Simulation summary

According to r2SCAN+U shifted to the HSE06 gap, monoclinic CaSnVO5 (C2/c, #15) has a direct optical absorption onset E_onset at 1 μm⁻¹ of 2.92 eV, a calculated absorption threshold measured from the band-gap energy of 0.08 eV, a direct optical absorption onset E_onset at 10 μm⁻¹ of 3.74 eV, an absorption coefficient at 589 nm from direct transitions of 0.00 per μm and an ideal solar cell efficiency for a 0.5 μm thick absorber with direct absorption only of 3.6 %.
At the r2SCAN+rVV10 level, monoclinic PuCCl (C2/m, #12) shows a magnetic moment per atom of 0.00 μB/atom.